Simulation summary

| formula | symmetry | system | theory | remark | initial-state La 3d core-level binding energy shift relative to the pristine crystal for an atom 4.8 Å from the defect center [eV] | initial-state La 3d core-level binding energy shift relative to the pristine crystal for an atom 5.1 Å from the defect center [eV] |
|---|---|---|---|---|---|---|
| hexagonal La2O3 | P-3m1 | Ge on La's site next to N on O's site, charge +2, on the O site with 4 La at 2.37 to 2.45 Å | r2SCAN | such values missed their lab check, which had only other elements | 0.32 | 0.31 |